Relaxed structures from a DFT study of P on O's site in Ga2O3 (C2/m)

They can include metastable forms and reference structures, such as a clean host or a free molecule. Learned potentials proposed many of the starting structures, and made any amorphous part.

A periodic cell (Ga68O101P, charge -1), relaxed in HSE06:
170
Lattice="-3.3507 -4.5598 -11.2842 -1.3888 -12.1593 5.641 -10.8679 6.0797 -5.6454" pbc="T T T"
Ga -13.523 -1.521 -15.252
Ga -13.537 1.513 -15.317
O -13.055 1.505 -13.565
O -13.06 -4.554 -13.488
O -13.053 -1.531 -13.484
Ga -10.17 0.012 -12.959
Ga -10.189 -3.023 -12.946
O -9.191 -1.509 -12.661
O -9.22 -4.531 -12.617
Ga -13.432 0 -12.376
Ga -13.399 -6.08 -12.346
Ga -13.417 -3.043 -12.317
O -11.515 -6.076 -11.653
O -5.397 -4.56 -11.655
O -11.507 -0.018 -11.661
O -11.521 -3.043 -11.641
O -13.569 -7.596 -10.957
O -7.458 -6.074 -10.878
O -13.572 -4.568 -10.927
O -7.444 -3.037 -10.922
O -13.576 -1.552 -10.926
Ga -11.683 -10.641 -10.255
Ga -11.68 -7.602 -10.267
Ga -5.553 -3.047 -10.253
Ga -11.664 1.428 -10.312
Ga -5.589 -6.093 -10.185
Ga -11.68 -4.578 -10.243
Ga -11.685 -1.569 -10.239
O -9.781 -7.603 -9.891
O -3.662 -6.095 -9.9
O -9.773 -4.566 -9.891
O -9.76 -1.537 -9.915
O -9.751 1.5 -9.919
Ga -8.799 -9.125 -9.6
Ga -8.793 -6.088 -9.597
Ga -8.776 -3.052 -9.614
Ga -8.77 -0.018 -9.618
O -12.019 -12.161 -9.088
O -12.008 -9.118 -9.123
O -12.02 -6.09 -9.092
O -5.901 -4.552 -9.076
O -12.022 -3.076 -9.075
O -5.899 -1.521 -9.099
O -12.02 -0.095 -9.083
O -5.951 -7.613 -9.019
O -8.327 -12.152 -7.851
O -8.331 -9.116 -7.83
O -8.32 -6.08 -7.83
O -8.313 -3.041 -7.843
O -8.312 -0.007 -7.844
Ga -11.554 -9.11 -7.356
Ga -5.439 -10.655 -7.297
Ga -5.456 -7.623 -7.273
Ga -11.55 -6.074 -7.324
Ga -5.424 -4.564 -7.301
Ga -11.55 -3.037 -7.307
Ga -5.433 -1.519 -7.319
Ga -11.569 0.003 -7.313
O -4.472 -6.107 -7.054
O -4.442 -3.038 -7.073
Ga -11.54 3.039 -7.109
O -4.443 -12.168 -7.021
O -10.572 -10.632 -7.028
O -4.455 -9.136 -7
O -10.568 -7.593 -7.026
O -10.563 -4.557 -7.018
O -10.567 -1.518 -7.01
O -10.55 1.491 -6.929
O -10.552 4.589 -6.943
Ga -2.519 -3.038 -6.762
Ga -8.665 -13.672 -6.703
Ga -8.67 -10.636 -6.684
Ga -8.668 -7.594 -6.669
Ga -8.65 -4.558 -6.679
Ga -8.655 -1.521 -6.679
Ga -8.652 1.508 -6.672
O -12.913 -9.113 -6.131
O -6.779 -13.678 -6.024
O -6.785 -10.638 -6.008
O -6.783 -7.603 -5.976
O -12.894 -6.053 -6.033
O -6.764 -4.561 -6.005
O -6.764 -1.519 -6.011
O -6.776 1.521 -6.001
O -2.778 -1.425 -5.455
O -2.778 -4.648 -5.447
O -8.83 -12.165 -5.289
O -8.84 -9.115 -5.274
O -8.812 -6.067 -5.278
O -8.809 -3.035 -5.282
O -8.804 -0.01 -5.264
O -8.83 3.035 -5.263
Ga -13.051 -7.505 -4.684
Ga -6.949 -12.158 -4.605
Ga -6.952 -9.109 -4.593
Ga -6.906 -6.063 -4.585
Ga -6.909 -3.038 -4.592
Ga -6.899 -0.017 -4.588
Ga -6.941 3.034 -4.591
O -5.037 -15.199 -4.318
O -5.041 -12.145 -4.303
O -5.039 -9.105 -4.267
O -11.139 -7.58 -4.283
O -4.999 -6.044 -4.257
O -11.142 -4.541 -4.287
O -5.023 -3.04 -4.287
O -11.145 -1.507 -4.275
O -4.993 -0.035 -4.269
O -11.17 1.522 -4.234
Ga -4.055 -13.673 -4.035
Ga -4.052 -10.627 -3.995
Ga -10.189 -9.12 -3.978
Ga -4.043 -7.579 -3.976
Ga -10.154 -6.062 -3.988
Ga -3.943 -4.509 -3.973
Ga -10.154 -3.026 -3.993
Ga -3.94 -1.572 -3.979
Ga -10.157 0.012 -3.983
O -7.31 -10.63 -3.456
O -7.287 -7.588 -3.437
O -7.281 -4.554 -3.436
P -1.728 -3.035 -3.388
O -7.273 -1.522 -3.432
O -7.269 1.512 -3.44
O -3.577 -13.664 -2.286
O -3.591 -10.634 -2.223
O -9.725 -9.124 -2.201
O -3.604 -7.612 -2.196
O -9.7 -6.077 -2.217
O -9.704 -3.034 -2.221
O -3.6 1.533 -2.208
O -3.724 -4.604 -2.132
O -3.729 -1.478 -2.136
Ga -6.853 -10.628 -1.683
Ga -6.843 -7.606 -1.665
Ga -6.812 -4.563 -1.668
Ga -6.806 -1.51 -1.662
O -5.867 -12.136 -1.441
O -5.854 -9.122 -1.383
O -11.961 -4.564 -1.393
O -5.875 -6.101 -1.336
O -5.863 -3.039 -1.327
Ga -3.956 -12.157 -1.104
Ga -10.05 -4.558 -1.068
Ga -3.939 -9.126 -1.05
Ga -10.045 -7.593 -1.05
Ga -3.959 -6.105 -1.013
Ga -3.948 -3.041 -1.013
Ga -3.951 0.026 -1.022
O -2.03 -9.107 -0.371
O -8.177 -7.612 -0.363
O -2.041 -6.081 -0.357
O -8.168 -4.56 -0.382
O -2.071 -3.045 -0.216
O -4.093 -10.604 0.34
O -10.21 -6.073 0.344
O -4.096 -7.6 0.366
O -4.11 -4.577 0.407
Ga -2.198 -10.588 1.03
Ga -2.189 -7.577 1.033
Ga -2.233 -4.554 1.095
O -6.418 -9.13 1.368
O -6.429 -6.089 1.386
Ga -5.426 -10.659 1.65
Ga -5.437 -7.608 1.661
O -2.544 -12.06 2.186
O -2.537 -9.082 2.195
O -2.549 -6.087 2.217
Ga -2.099 -12.166 3.958
Ga -2.083 -9.127 3.967

A periodic cell (Ga68O101P, charge +1), relaxed in HSE06:
170
Lattice="-3.3507 -4.5598 -11.2842 -1.3888 -12.1593 5.641 -10.8679 6.0797 -5.6454" pbc="T T T"
Ga -13.517 1.513 -15.265
O -13.04 -4.575 -13.497
O -13.068 -1.523 -13.493
O -13.049 1.52 -13.493
Ga -10.179 -3.079 -12.956
Ga -10.182 -0.087 -12.966
O -9.184 -4.584 -12.655
O -9.177 -1.577 -12.662
Ga -13.398 -6.086 -12.333
Ga -13.383 -3.054 -12.34
Ga -13.392 0 -12.328
O -5.382 -4.572 -11.651
O -11.515 -3.05 -11.653
O -11.516 -0.012 -11.654
O -11.513 -6.099 -11.629
O -13.567 -7.608 -10.914
O -7.438 -6.088 -10.926
O -13.563 -4.565 -10.932
O -7.437 -3.06 -10.919
O -13.568 -1.518 -10.932
Ga -11.682 -10.658 -10.251
Ga -11.699 -7.6 -10.22
Ga -5.546 -6.082 -10.237
Ga -11.687 -4.542 -10.247
Ga -5.544 -3.045 -10.237
Ga -11.687 -1.51 -10.246
Ga -11.696 1.523 -10.238
O -3.63 -6.086 -9.929
O -9.78 -4.553 -9.914
O -9.779 -1.528 -9.916
O -9.766 1.517 -9.938
O -9.797 -7.601 -9.743
Ga -8.78 -9.141 -9.645
Ga -8.782 -6.06 -9.648
Ga -8.779 -3.04 -9.621
Ga -8.785 -0.019 -9.636
O -12.05 -12.179 -9.095
O -12.059 -9.148 -9.086
O -5.881 -7.602 -9.071
O -12.061 -6.053 -9.083
O -5.876 -4.565 -9.09
O -12.048 -3.016 -9.091
O -5.89 -1.529 -9.082
O -12.027 0.02 -9.085
O -11.937 3.085 -9.09
O -8.22 -9.2 -7.896
O -8.224 -6.003 -7.896
O -8.325 0.021 -7.86
O -8.308 -12.188 -7.847
O -8.314 -3.015 -7.848
Ga -5.433 -13.681 -7.299
Ga -5.424 -10.658 -7.31
Ga -11.687 -9.294 -7.311
Ga -5.325 -7.607 -7.325
Ga -11.691 -5.907 -7.309
Ga -5.451 -4.561 -7.312
Ga -11.585 -2.954 -7.318
Ga -5.463 -1.518 -7.305
Ga -11.577 0.04 -7.308
Ga -11.557 3.063 -7.292
O -10.58 -10.742 -7.051
O -10.553 4.571 -7.058
O -4.43 -12.173 -7.021
O -4.414 -9.149 -7.02
O -4.423 -6.058 -7.021
O -10.589 -4.456 -7.047
O -4.473 -3.037 -7.018
O -10.577 -1.464 -7.023
O -10.577 1.544 -7.025
Ga -8.337 -7.603 -6.892
Ga -8.655 -13.703 -6.684
Ga -8.653 -10.685 -6.677
Ga -8.666 -4.52 -6.677
Ga -2.597 -3.055 -6.697
Ga -8.669 -1.498 -6.693
Ga -8.675 1.522 -6.686
P -10.532 -7.598 -6.432
O -6.766 -13.702 -6
O -6.736 -10.687 -6.001
O -13.009 -9.153 -5.978
O -6.692 -7.604 -6.023
O -13.013 -6.038 -5.976
O -6.754 -4.524 -5.997
O -6.788 -1.499 -5.999
O -6.794 1.54 -6.009
O -8.822 -12.202 -5.28
O -2.723 -4.569 -5.267
O -8.834 -3.001 -5.278
O -2.79 -1.514 -5.267
O -8.839 0.014 -5.285
O -8.835 3.043 -5.299
O -8.727 -9.299 -5.234
O -8.735 -5.903 -5.228
O -10.895 -7.599 -4.754
Ga -6.926 -12.175 -4.595
Ga -6.9 -9.161 -4.573
Ga -13.25 -7.593 -4.629
Ga -6.913 -6.043 -4.566
Ga -6.956 -3.032 -4.595
Ga -6.967 0.003 -4.592
Ga -6.948 3.031 -4.604
O -5.02 -15.207 -4.269
O -5.015 -12.168 -4.26
O -5.009 -9.123 -4.269
O -5.024 -6.087 -4.264
O -11.159 -4.553 -4.292
O -5.055 -3.043 -4.251
O -11.167 -1.51 -4.278
O -5.066 0.023 -4.256
O -11.155 1.523 -4.274
Ga -4.04 -13.688 -3.965
Ga -4.028 -10.648 -3.982
Ga -10.048 -9.226 -3.986
Ga -4.024 -7.602 -3.977
Ga -10.055 -5.969 -3.978
Ga -4.058 -4.557 -3.975
Ga -10.18 -3.018 -3.984
Ga -4.12 -1.508 -3.956
Ga -10.174 0.003 -3.979
Ga -10.16 3.037 -3.985
O -7.283 -7.603 -3.459
O -7.253 -10.666 -3.417
O -7.261 -4.534 -3.403
O -7.285 -1.519 -3.428
O -7.309 1.519 -3.439
O -3.607 -13.679 -2.183
O -3.588 -10.633 -2.199
O -9.738 -9.092 -2.222
O -3.579 -7.594 -2.201
O -9.733 -6.094 -2.215
O -3.581 -4.549 -2.207
O -9.71 -3.051 -2.209
O -3.58 -1.522 -2.209
O -3.566 1.502 -2.206
Ga -6.825 -7.593 -1.678
Ga -6.835 -1.534 -1.656
Ga -6.83 -10.633 -1.645
Ga -6.815 -4.552 -1.636
O -5.865 -12.16 -1.353
O -5.842 -9.111 -1.374
O -5.834 -6.079 -1.373
O -11.958 -4.559 -1.38
O -5.84 -3.036 -1.3
Ga -3.987 -12.14 -1.054
Ga -3.936 -9.108 -1.038
Ga -10.055 -7.596 -1.025
Ga -3.924 -6.075 -1.05
Ga -10.057 -4.551 -1.033
Ga -3.919 -3.037 -1.046
Ga -3.922 -0.006 -1.043
O -2.048 -9.103 -0.362
O -8.169 -7.594 -0.38
O -2.045 -6.063 -0.365
O -2.033 -3.033 -0.362
O -8.165 -4.56 -0.348
O -10.221 -6.084 0.347
O -4.12 -10.614 0.379
O -4.094 -7.589 0.367
O -4.091 -4.549 0.357
Ga -2.21 -7.598 1.048
Ga -2.199 -4.564 1.049
Ga -2.224 -10.626 1.052
O -6.436 -9.11 1.378
O -6.428 -6.088 1.369
Ga -5.454 -10.627 1.674
Ga -5.431 -7.603 1.668
O -2.458 -12.19 2.197
O -2.539 -9.123 2.209
O -2.528 -6.083 2.201
Ga -2.076 -12.154 3.994

A periodic cell (Ga68O101P, charge +3), relaxed in HSE06:
170
Lattice="-3.3507 -4.5598 -11.2842 -1.3888 -12.1593 5.641 -10.8679 6.0797 -5.6454" pbc="T T T"
Ga -13.52 -1.507 -15.265
Ga -13.48 1.535 -15.25
O -13.03 -4.547 -13.561
O -13.027 -1.525 -13.501
O -13.046 1.538 -13.458
Ga -10.155 -3.04 -12.956
Ga -10.187 0.012 -12.952
O -9.187 -1.508 -12.676
Ga -13.36 -6.078 -12.441
Ga -13.388 -3.051 -12.377
Ga -13.382 -0.04 -12.327
Ga -7.267 -4.548 -12.229
O -11.494 -6.088 -11.764
O -11.497 -3.049 -11.68
O -5.363 -4.54 -11.636
O -11.515 0 -11.627
O -13.55 -7.6 -11.044
O -13.532 -4.571 -11.025
O -7.411 -6.064 -10.881
O -7.431 -3.03 -10.894
O -13.552 -1.546 -10.92
Ga -11.636 -7.631 -10.355
Ga -11.694 -10.633 -10.253
Ga -11.63 -4.557 -10.345
Ga -5.525 -6.055 -10.19
Ga -5.535 -3.03 -10.235
Ga -11.678 -1.568 -10.231
Ga -11.683 1.401 -10.161
O -9.742 -7.599 -9.957
O -9.734 -4.554 -9.961
O -3.613 -6.055 -9.903
O -9.774 -1.53 -9.914
O -9.792 1.514 -9.915
Ga -8.78 -9.109 -9.608
Ga -8.776 -6.079 -9.62
Ga -8.774 -3.037 -9.606
Ga -8.799 -0.007 -9.618
O -11.906 -6.094 -9.272
O -12.064 -12.142 -9.083
O -12.036 -9.098 -9.121
O -5.852 -4.528 -9.057
O -12.02 -3.093 -9.108
O -5.922 -1.515 -9.107
O -5.883 -7.558 -9.032
O -12.044 -0.079 -9.039
O -12.033 2.913 -8.995
O -14.227 -7.42 -8.07
O -8.34 -12.141 -7.821
O -8.323 -9.113 -7.839
O -8.338 -6.084 -7.845
O -8.303 -3.043 -7.842
O -8.336 -0.015 -7.849
Ga -11.443 -6.086 -7.494
Ga -5.515 -1.546 -7.352
Ga -5.442 -10.603 -7.274
Ga -11.6 -9.098 -7.339
Ga -5.419 -7.574 -7.264
P -13.782 -6.075 -7.322
Ga -5.397 -4.542 -7.286
Ga -11.597 -3.089 -7.328
Ga -11.575 -0.051 -7.269
Ga -5.428 -13.627 -7.242
Ga -11.555 2.993 -7.216
O -10.606 4.556 -7.074
O -4.427 -12.117 -7.016
O -10.618 -10.611 -7.012
O -4.436 -9.099 -6.984
O -10.573 -7.604 -7.028
O -4.415 -6.06 -6.986
O -10.557 -4.572 -7.029
O -4.396 -2.986 -7.027
O -10.607 -1.58 -6.997
O -10.583 1.467 -6.987
Ga -8.694 -10.613 -6.684
Ga -8.657 -7.599 -6.685
Ga -8.638 -4.567 -6.696
Ga -8.69 -1.537 -6.699
Ga -8.682 1.51 -6.703
Ga -8.68 -13.644 -6.626
Ga -2.565 -3.157 -6.551
O -6.774 -13.655 -5.977
O -6.787 -10.621 -5.992
O -12.967 -8.979 -6.028
O -6.773 -7.595 -5.982
O -6.756 -4.562 -6.009
O -6.781 -1.525 -6.013
O -6.789 1.518 -6.015
O -8.853 -12.144 -5.278
O -8.847 -9.106 -5.285
O -8.834 -6.08 -5.279
O -8.827 -3.047 -5.289
O -8.834 -0.017 -5.296
O -8.841 3.034 -5.292
O -2.681 -4.599 -5.226
O -2.764 -1.681 -5.081
Ga -6.957 -0.005 -4.664
Ga -6.972 -12.141 -4.606
Ga -6.95 -9.108 -4.604
Ga -6.94 -6.1 -4.576
Ga -6.957 -3.076 -4.608
Ga -6.98 3.07 -4.606
Ga -13.096 -7.782 -4.423
O -4.807 -0.005 -4.415
O -5.058 -12.158 -4.311
O -11.206 -7.609 -4.317
O -11.217 -4.567 -4.338
O -5.048 -3.123 -4.272
O -11.188 -1.514 -4.299
O -11.166 1.539 -4.265
O -5 -15.182 -4.248
Ga -4.036 -13.658 -4.167
Ga -4.042 -10.656 -4.176
O -5.022 -9.141 -4.223
O -5.019 -6.128 -4.24
Ga -10.182 -9.124 -3.995
Ga -4.007 -7.632 -3.955
Ga -10.203 -6.084 -4.024
Ga -10.202 -3.045 -4.046
Ga -10.189 0.01 -4.024
Ga -4.042 -4.621 -3.933
Ga -4.16 -1.641 -3.771
O -7.331 -10.623 -3.466
O -7.135 -1.504 -3.488
O -7.155 1.494 -3.475
O -7.279 -7.618 -3.419
O -7.282 -4.58 -3.438
O -3.368 -10.814 -2.426
O -9.722 -3.055 -2.29
O -9.746 -9.125 -2.218
O -3.565 -7.626 -2.165
O -9.759 -6.089 -2.25
O -3.553 -4.555 -2.175
O -3.537 -1.521 -2.106
O -3.552 1.542 -2.114
Ga -6.904 -10.604 -1.713
Ga -6.804 -7.604 -1.654
Ga -6.79 -4.567 -1.676
Ga -6.772 -1.519 -1.695
O -5.939 -12.153 -1.459
O -5.8 -9.159 -1.383
O -5.81 -6.091 -1.362
O -11.993 -4.549 -1.442
O -5.795 -3.045 -1.401
O -5.782 0.007 -1.435
Ga -10.065 -7.595 -1.071
Ga -10.052 -4.564 -1.116
Ga -3.909 -6.054 -1.032
Ga -3.911 -3.052 -0.965
Ga -3.964 -9.011 -0.913
O -2.106 -9.275 -0.388
O -8.17 -7.604 -0.384
O -8.159 -4.568 -0.412
O -2.045 -6.097 -0.328
O -2.026 -3.038 -0.299
Ga -4.613 -12.162 -0.188
O -10.223 -6.072 0.328
O -4.087 -7.567 0.415
O -4.076 -4.55 0.387
O -4.167 -10.479 0.558
Ga -2.216 -7.483 1.119
Ga -2.204 -4.505 1.1
Ga -2.241 -10.469 1.213
O -6.463 -9.044 1.367
O -6.436 -6.051 1.369
Ga -5.455 -7.547 1.703
Ga -5.568 -10.523 1.864
O -2.527 -12.162 2.081
O -2.565 -6.009 2.248
O -2.562 -8.996 2.272
Ga -2.106 -12.157 3.954

A periodic cell (Ga68O101P, charge +4, net moment 1 μB), relaxed in HSE06:
170
Lattice="-3.3507 -4.5598 -11.2842 -1.3888 -12.1593 5.641 -10.8679 6.0797 -5.6454" pbc="T T T"
Ga -13.47 1.531 -15.255
O -13.026 -4.552 -13.556
O -13.02 -1.53 -13.506
O -13.039 1.535 -13.464
Ga -10.152 -3.042 -12.954
Ga -10.188 0.013 -12.953
O -9.139 -4.557 -12.684
O -9.19 -1.509 -12.677
Ga -13.378 -6.077 -12.44
Ga -13.389 -3.049 -12.386
Ga -13.374 -0.047 -12.334
O -11.496 -6.085 -11.713
O -5.356 -4.541 -11.656
O -11.5 -3.058 -11.678
O -11.516 -0.004 -11.628
O -13.557 -7.589 -11.033
O -13.543 -4.585 -11.02
O -7.372 -6.065 -10.933
O -7.446 -3.052 -10.905
O -13.553 -1.555 -10.926
Ga -11.675 -7.637 -10.36
Ga -11.667 -4.546 -10.35
Ga -11.693 -10.633 -10.254
Ga -5.489 -6.061 -10.218
Ga -5.552 -3.044 -10.247
Ga -11.68 -1.562 -10.23
Ga -11.683 1.407 -10.166
O -9.776 -7.571 -9.902
O -3.6 -6.06 -9.905
O -9.766 -4.576 -9.904
O -9.778 -1.539 -9.912
O -9.793 1.512 -9.913
Ga -8.714 -6.077 -9.742
Ga -8.786 -9.099 -9.604
Ga -8.779 -3.042 -9.601
Ga -8.805 -0.012 -9.618
O -11.95 -6.089 -9.162
O -12.055 -12.143 -9.087
O -12.038 -9.09 -9.12
O -5.882 -4.553 -9.069
O -12.025 -3.096 -9.107
O -5.938 -1.531 -9.117
O -5.911 -7.543 -9.041
O -12.048 -0.074 -9.042
O -12.043 2.93 -9.011
O -14.216 -7.402 -8.1
O -8.668 -6.08 -7.874
O -8.331 -0.01 -7.851
O -8.341 -12.146 -7.827
O -8.321 -9.117 -7.838
Ga -10.724 -6.083 -7.813
O -8.297 -3.033 -7.837
P -13.65 -6.081 -7.442
Ga -5.526 -1.555 -7.364
Ga -5.446 -13.633 -7.26
Ga -5.455 -10.607 -7.285
Ga -11.616 -9.095 -7.334
Ga -5.407 -7.58 -7.28
Ga -5.384 -4.547 -7.306
Ga -11.617 -3.083 -7.325
Ga -11.579 -0.045 -7.271
Ga -11.546 2.999 -7.235
O -10.595 4.558 -7.074
O -4.441 -12.123 -7.024
O -10.622 -10.609 -7.017
O -4.438 -9.108 -6.989
O -4.407 -6.065 -6.998
O -4.393 -2.988 -7.043
O -10.612 -1.575 -6.999
O -10.581 1.472 -6.993
O -10.575 -7.644 -6.937
O -10.558 -4.52 -6.937
Ga -8.701 -10.63 -6.69
Ga -8.697 -1.517 -6.701
Ga -8.68 1.513 -6.7
Ga -8.689 -13.649 -6.637
Ga -8.65 -7.666 -6.618
Ga -8.63 -4.496 -6.627
Ga -2.566 -3.176 -6.55
O -6.788 -13.669 -5.987
O -6.793 -10.622 -5.996
O -12.972 -9.001 -6.025
O -6.781 -7.578 -6.013
O -6.759 -4.575 -6.037
O -6.774 -1.523 -6.009
O -6.782 1.511 -6.015
O -8.863 -12.152 -5.284
O -8.837 -9.125 -5.266
O -8.823 -6.075 -5.281
O -8.81 -3.023 -5.264
O -8.834 -0.014 -5.292
O -8.831 3.03 -5.293
O -2.685 -4.603 -5.23
O -2.744 -1.644 -5.144
Ga -6.956 0 -4.663
Ga -6.993 -12.153 -4.614
Ga -6.947 -9.124 -4.596
Ga -6.932 -6.099 -4.577
Ga -6.937 -3.055 -4.595
Ga -6.97 3.069 -4.608
Ga -13.07 -7.773 -4.448
O -4.796 -0.002 -4.449
O -5.081 -12.167 -4.326
O -11.192 -7.615 -4.292
O -5.018 -6.133 -4.256
O -11.202 -4.555 -4.308
O -5.03 -3.116 -4.291
O -11.19 -1.511 -4.292
O -11.173 1.543 -4.259
O -5.018 -15.201 -4.247
Ga -4.074 -13.671 -4.19
Ga -4.077 -10.663 -4.201
O -5.029 -9.137 -4.233
Ga -10.181 -9.134 -3.98
Ga -4.004 -7.634 -3.96
Ga -10.201 -6.083 -4.028
Ga -10.196 -3.033 -4.028
Ga -10.194 0.014 -4.022
Ga -10.157 3.046 -3.987
Ga -4.044 -4.627 -3.943
Ga -4.138 -1.631 -3.81
O -7.335 -10.635 -3.469
O -7.122 -1.493 -3.474
O -7.141 1.494 -3.474
O -7.272 -7.62 -3.431
O -7.258 -4.57 -3.447
O -3.354 -10.847 -2.461
O -9.744 -6.087 -2.254
O -9.701 -3.044 -2.276
O -9.729 -9.128 -2.211
O -3.567 -7.624 -2.171
O -3.559 -4.561 -2.186
O -3.534 -1.521 -2.14
O -3.554 1.544 -2.141
Ga -6.911 -10.606 -1.718
Ga -6.805 -7.606 -1.662
Ga -6.789 -4.565 -1.676
Ga -6.782 -1.517 -1.679
O -5.924 -12.161 -1.511
O -5.797 -9.164 -1.399
O -5.813 -6.091 -1.369
O -11.988 -4.541 -1.44
O -5.801 -3.039 -1.373
Ga -10.055 -7.594 -1.076
Ga -10.05 -4.567 -1.125
Ga -3.915 -6.052 -1.033
Ga -3.895 -3.061 -1.006
Ga -3.899 0.02 -0.992
Ga -3.972 -8.989 -0.906
O -2.114 -9.249 -0.386
O -8.164 -7.603 -0.385
O -8.16 -4.559 -0.411
O -2.053 -6.089 -0.331
O -2.019 -3.039 -0.314
Ga -4.625 -12.162 -0.245
O -10.216 -6.066 0.325
O -4.096 -7.558 0.412
O -4.09 -4.531 0.383
O -4.147 -10.515 0.496
Ga -2.217 -7.486 1.112
Ga -2.213 -4.504 1.093
Ga -2.214 -10.474 1.187
O -6.447 -9.045 1.347
O -6.438 -6.038 1.367
Ga -5.461 -7.537 1.701
Ga -5.549 -10.525 1.828
O -2.516 -12.16 2.064
O -2.575 -6.009 2.239
O -2.579 -9.009 2.253
Ga -2.088 -12.154 3.936

A periodic cell (Ga68O101P, charge +5), relaxed in HSE06:
170
Lattice="-3.3507 -4.5598 -11.2842 -1.3888 -12.1593 5.641 -10.8679 6.0797 -5.6454" pbc="T T T"
Ga -13.472 1.529 -15.269
O -13.019 -4.568 -13.526
O -13.016 -1.527 -13.514
O -13.029 1.543 -13.481
Ga -10.141 -3.034 -12.962
Ga -10.185 0.022 -12.953
O -9.192 -1.502 -12.673
O -9.17 -4.562 -12.612
Ga -13.42 -6.08 -12.406
Ga -13.401 -3.034 -12.397
Ga -13.366 -0.034 -12.348
O -5.36 -4.544 -11.669
O -11.501 -3.044 -11.691
O -11.496 -6.086 -11.58
O -11.514 0.002 -11.631
O -13.558 -7.586 -10.999
O -13.548 -4.596 -10.985
O -7.368 -6.069 -10.948
O -7.479 -3.083 -10.894
O -13.548 -1.556 -10.933
Ga -11.684 -7.718 -10.415
Ga -11.684 -4.468 -10.393
Ga -11.693 -10.66 -10.254
Ga -5.568 -3.057 -10.255
Ga -5.473 -6.068 -10.229
Ga -11.689 -1.53 -10.225
Ga -11.678 1.432 -10.178
O -3.592 -6.065 -9.917
O -9.788 -1.551 -9.903
O -9.789 1.509 -9.912
O -9.85 -7.51 -9.787
O -9.843 -4.634 -9.778
Ga -8.669 -6.074 -9.744
Ga -8.806 -9.075 -9.592
Ga -8.801 -3.059 -9.579
Ga -8.808 -0.021 -9.613
O -12.043 -12.154 -9.089
O -12.034 -9.086 -9.122
O -5.906 -7.544 -9.05
O -5.882 -4.565 -9.075
O -12.029 -3.092 -9.103
O -5.957 -1.542 -9.131
O -12.056 -0.05 -9.045
O -12.054 2.965 -9.037
O -12.19 -6.074 -8.826
Ga -10.555 -6.068 -7.851
O -8.578 -6.073 -7.875
O -8.339 -12.146 -7.836
O -8.31 -9.112 -7.839
O -8.286 -3.023 -7.826
O -8.329 -0.01 -7.844
P -13.385 -6.083 -7.671
Ga -5.55 -1.57 -7.38
Ga -5.47 -13.646 -7.278
Ga -5.465 -10.613 -7.293
Ga -11.583 -9.078 -7.335
Ga -5.397 -7.58 -7.291
Ga -5.367 -4.546 -7.314
Ga -11.587 -3.083 -7.319
Ga -11.583 -0.033 -7.272
Ga -11.553 3.009 -7.257
O -4.386 -2.978 -7.055
O -10.588 4.56 -7.081
O -4.46 -12.137 -7.032
O -10.611 -10.603 -7.025
O -4.439 -9.117 -6.993
O -4.396 -6.066 -7.007
O -10.609 -1.562 -7
O -10.585 1.484 -7.002
O -10.54 -7.622 -6.947
O -10.519 -4.519 -6.935
Ga -8.695 -10.633 -6.696
Ga -8.699 -1.506 -6.687
Ga -8.686 1.516 -6.697
Ga -8.699 -13.646 -6.643
Ga -8.617 -7.677 -6.6
Ga -8.592 -4.473 -6.595
Ga -2.545 -3.155 -6.584
O -6.808 -13.687 -5.999
O -6.797 -10.627 -6.002
O -12.949 -9.004 -6.037
O -6.759 -7.582 -6.009
O -6.729 -4.558 -6.028
O -6.762 -1.513 -5.992
O -6.777 1.504 -6.012
O -8.873 -12.159 -5.289
O -8.828 -9.128 -5.268
O -8.795 -6.068 -5.288
O -8.838 -0.013 -5.278
O -8.822 3.026 -5.297
O -2.676 -4.578 -5.249
O -8.79 -3.007 -5.245
O -2.711 -1.577 -5.225
Ga -6.968 -0.003 -4.652
Ga -7.005 -12.16 -4.625
Ga -6.941 -9.124 -4.598
Ga -6.908 -6.097 -4.577
Ga -6.911 -3.041 -4.581
Ga -6.955 3.06 -4.617
Ga -13.033 -7.749 -4.489
O -4.774 0.003 -4.462
O -5.03 -15.209 -4.254
O -5.096 -12.173 -4.349
O -11.163 -7.616 -4.304
O -5.001 -6.127 -4.26
O -11.166 -4.55 -4.301
O -5 -3.1 -4.289
O -11.186 -1.519 -4.278
O -11.171 1.535 -4.251
Ga -4.1 -13.678 -4.166
Ga -4.102 -10.669 -4.17
O -5.03 -9.136 -4.233
Ga -10.168 -9.143 -3.979
Ga -4 -7.635 -3.967
Ga -10.174 -6.086 -4.036
Ga -4.024 -4.624 -3.955
Ga -10.174 -3.025 -4.002
Ga -10.196 0.008 -4
Ga -10.152 3.039 -3.997
Ga -4.087 -1.626 -3.829
O -7.348 -10.637 -3.484
O -7.125 1.491 -3.475
O -7.265 -7.617 -3.434
O -7.236 -4.563 -3.449
O -7.115 -1.489 -3.438
O -3.371 -13.442 -2.426
O -3.385 -10.895 -2.424
O -9.731 -6.092 -2.258
O -9.713 -9.134 -2.212
O -3.556 -7.631 -2.181
O -3.573 -4.561 -2.186
O -9.682 -3.033 -2.242
O -3.544 -1.52 -2.144
O -3.574 1.538 -2.146
Ga -6.935 -10.599 -1.737
Ga -6.797 -7.618 -1.665
Ga -6.771 -4.579 -1.685
O -5.934 -12.165 -1.579
Ga -6.803 -1.52 -1.636
O -5.792 -9.18 -1.411
O -5.806 -6.103 -1.368
O -11.988 -4.54 -1.442
O -5.827 -3.039 -1.31
Ga -10.05 -7.602 -1.084
Ga -10.063 -4.585 -1.137
Ga -3.913 -6.064 -1.037
Ga -3.897 -3.067 -1.011
Ga -3.905 0.019 -0.998
Ga -3.955 -9.006 -0.933
O -2.092 -9.239 -0.39
O -8.156 -7.61 -0.386
O -8.155 -4.579 -0.427
Ga -4.738 -12.157 -0.263
O -2.059 -6.081 -0.331
O -2.021 -3.042 -0.325
O -10.209 -6.064 0.319
O -4.115 -10.573 0.417
O -4.092 -7.573 0.396
O -4.113 -4.511 0.394
Ga -2.173 -10.492 1.15
Ga -2.215 -7.502 1.103
Ga -2.216 -4.511 1.089
O -6.421 -9.045 1.331
O -6.44 -6.023 1.364
Ga -5.451 -7.523 1.689
Ga -5.505 -10.511 1.806
O -2.498 -12.157 2.05
O -2.593 -9.041 2.23
O -2.578 -6.022 2.229
Ga -2.085 -12.157 3.925
